Computed values

r²SCAN predicts that RbK2IF8 (I-4m2) has a V_zz at the Rb nucleus of -4.69 ×10²¹ V/m², a η_Q(Rb) of 0.00, a Rb quadrupolar coupling constant C_Q (absolute value) of 15.1 MHz, a highest Rb NQR frequency of 7.57 MHz, a V_zz at the I nucleus of -0.21 ×10²¹ V/m² and a η_Q(I) of 0.00.

HSE06 predicts that CoF3 (cobalt trifluoride) (C222) has a calculated direct band gap of 3.89 eV.

r²SCAN predicts that BaIr3Ga2 (P6/mmm) has a volume-normalised absorption cross-section of a small spherical particle in water over 400–700 nm of 24 μm²/μm³ and a volume-normalised absorption cross-section of a small spherical particle in water over 700–1350 nm of 3.8 μm²/μm³.

r²SCAN gives double perovskite Ba2LuSbO6 a mean net atomic charge of Ba from Bader analysis of 1.58 e, a mean net atomic charge of Lu from Bader analysis of 2.19 e, a mean net atomic charge of Sb from Bader analysis of 3.05 e and a mean net atomic charge of O from Bader analysis of -1.40 e.

r2SCAN+U predicts that tetragonal spinel magnesium manganite has a hull distance of 0.0 meV per atom and a ρ of 4.30 g/cm^3.

r2SCAN+rVV10 shifted to the HSE06 gap predicts that C2H4N6O (Pnn2) has an absorption threshold for vertical transitions at α = 1 μm⁻¹ of 5.43 eV, a calculated offset of the absorption onset above the band gap of 0.49 eV, an absorption threshold for vertical transitions at α = 10 μm⁻¹ of 5.48 eV, a linear absorption coefficient (direct transitions, 589 nm) of 0.00 per μm and a limiting efficiency of a 0.5-micrometre-thick solar cell based on the direct absorption spectrum of 0.0 %.

r²SCAN predicts that CaCuGe3 (P2/m) has a Cu quadrupolar coupling constant C_Q (absolute value) of 12.1 MHz and a highest Cu NQR frequency of 6.08 MHz.

r2SCAN+rVV10 gives C4H14Na2O9S4 (Pc) a m_e* at 2° from c of 9.7 m_e and an electron mass parallel to the b-axis of 32 m_e.

r2SCAN+U+rVV10 predicts that FeSeCl7 (P1) has a stiffness coefficient c24 of -0.3 GPa, a stiffness coefficient c25 of -0.8 GPa, a stiffness coefficient c26 of -0.9 GPa, a stiffness coefficient c34 of 0.6 GPa, a stiffness coefficient c35 of -0.2 GPa and a stiffness coefficient c36 of 0.3 GPa.

HSE06 gives MgAl2O4 (magnesium aluminate) (Cmcm) a calculated electronic band gap of 7.13 eV.

r²SCAN predicts that PbCdF6 (R-3) has an effective mass of holes in the a–b plane of 2.8 m_e and an effective mass of holes in the c direction of 1.7 m_e.

r²SCAN predicts that FeCo6 (I4/mmm) has an interband contribution to ε_2 at 0.5 eV of 53, an interband contribution to ε_2 at 0.75 eV of 22, an interband contribution to ε_2 at 1 eV of 16, an interband contribution to ε_2 at 1.25 eV of 6.6, an interband contribution to ε_2 at 1.5 eV of 6.5 and an interband contribution to ε_2 at 2 eV of 11.

r2SCAN+rVV10 predicts that NiAsTe4 (P2/m) has a mean net atomic charge of Ni from Bader analysis of 0.13 e, a mean net atomic charge of As from Bader analysis of 0.09 e and a mean net atomic charge of Te from Bader analysis of -0.05 e.

r²SCAN gives Mg2WCo5B2 (P4/mbm) a nearest-neighbour Co–B distance of 2.02 angstrom, a nearest-neighbour W–Co distance of 2.51 angstrom and a nearest-neighbour Mg–B distance of 2.59 angstrom.

r²SCAN gives BaNi5As2 (Immm) a number of electrons in occupied 5p states per Ba atom of 6.0, a mean energy of the filled barium 5p states measured from the Fermi level of -13.09 eV, a number of electrons in occupied 3d states per Ni atom of 8.9, a mean energy of the filled nickel 3d states measured from the Fermi level of -1.83 eV, a number of electrons in occupied 4s states per As atom of 1.7 and a mean energy of the filled arsenic 4s states measured from the Fermi level of -12.36 eV.

r²SCAN predicts that YSc5As6 (C2/m) has a nearest-neighbour Sc–As distance of 2.71 angstrom and a nearest-neighbour Y–As distance of 2.83 angstrom.

r2SCAN+rVV10 shifted to the HSE06 gap predicts that C20H20N6O8Zn (P-1) has a refractive index n (λ → ∞) of 1.83, a high-frequency dielectric constant of 3.33, a 589 nm refractive index of 1.88, an optical anisotropy Δn in the long-wavelength limit of 0.489, a birefringence (λ = 589 nm) of 0.569 and an Abbe no. of 18.

r²SCAN predicts that K3Al(PO4)2 (C2/m) has an average volume per atom of 12.8 A^3/atom.

r²SCAN predicts that Hf4CN3 (Pm-3m) has a mean net atomic charge of Hf from Bader analysis of 2.05 e, a mean net atomic charge of C from Bader analysis of -2.23 e and a mean net atomic charge of N from Bader analysis of -1.99 e.

r²SCAN gives Ba2Ir3O10 (C2/m) a Pugh's ratio B/G of 2.03, a speed of sound (longitudinal) of 5.03 km/s, a shear wave velocity of 2.74 km/s, an average acoustic velocity of 3.06 km/s, a Debye temperature of 387 K and a glass limit of κ_lat of 1.1 W m⁻¹ K⁻¹.

r2SCAN shifted to the HSE06 gap gives CsSbPoO6 (Imma) a n (E ∥ a, λ = 589 nm) of 2.51, a refractive index at 589 nm for light polarized along b of 2.37 and a refractive index n_c at 589 nm of 2.45.

r2SCAN+rVV10 predicts that C12H8O4 (P-1) has a number of electrons in occupied 2p states per C atom of 2.6, a barycentre of the filled part of the C 2p band referenced to the valence band edge E_v of -5.10 eV, a number of electrons in occupied 1s states per H atom of 0.6, a barycentre of the filled part of the H 1s band referenced to the valence band edge E_v of -6.28 eV, a number of electrons in occupied 2p states per O atom of 4.6 and a barycentre of the filled part of the O 2p band referenced to the valence band edge E_v of -4.71 eV.

r2SCAN shifted to the HSE06 gap gives K2PuO3 (C2/m) a refractive index n (λ → ∞) of 1.90, a high-frequency dielectric constant of 3.59, a 589 nm refractive index of 1.97, an optical anisotropy Δn in the long-wavelength limit of 0.194, a birefringence (λ = 589 nm) of 0.273 and an Abbe no. of 11.

r²SCAN predicts that CaLaAg2 (P4/mmm) has a mean net atomic charge of Ca from Bader analysis of 1.35 e, a mean net atomic charge of La from Bader analysis of 1.26 e and a mean net atomic charge of Ag from Bader analysis of -1.30 e.

r²SCAN predicts that Ni2AlSi (P4/mmm) has a DOS(E_F) of 0.23 per eV per atom.

r²SCAN predicts that recoil-free γ-ray resonance absorption by iridium-193 in FeIr3 (Pmmn) has an average Mössbauer isomer shift (IS) referenced to iridium metal of 0.30 mm/s.

r²SCAN gives W4Mo5Cr (P4/mmm) a color coordinate L* of 81, an a* (CIELAB colour) of 1, a yellowness (b*) of 0.00 and a chroma C* of 1.

r²SCAN predicts that YRhGa5 (P4/mmm) has an interband contribution to ε_2 at 3 eV of 18 and an interband contribution to ε_2 at 5 eV of 9.3.

r²SCAN predicts that Zr4NiSn (P4/mcc) has a Zr 4d PDOS at E_F (states/eV/Zr atom) of 0.99, a Ni 3d PDOS at E_F (states/eV/Ni atom) of 0.52, a Sn 5s PDOS at E_F (states/eV/Sn atom) of 0.030 and a Sn 5p PDOS at E_F (states/eV/Sn atom) of 0.16.

HSE06 gives AgBi3O2(PO4)2 (P1) a calculated direct band gap of 3.89 eV, a calculated E_g (with SOC) of 3.23 eV and a calculated lowest direct bandgap including spin-orbit interaction of 3.44 eV.

r²SCAN gives Ba2PtAu (Amm2) a DOS(E_F) of 0.54 per eV per atom.

r²SCAN gives SnP7 (P21/c) a density of states effective mass for electrons of 2.2 m_e, a CB effective density of states at 300 K of 8e+19 cm^-3, a splitting between the lowest and second-lowest conduction bands of 0.00 eV, a m_h* of 0.53 m_e, a DOS effective mass m*_DOS (holes) of 0.66 m_e and an effective density of states in the valence band at 300 K of 1.3e+19 cm^-3.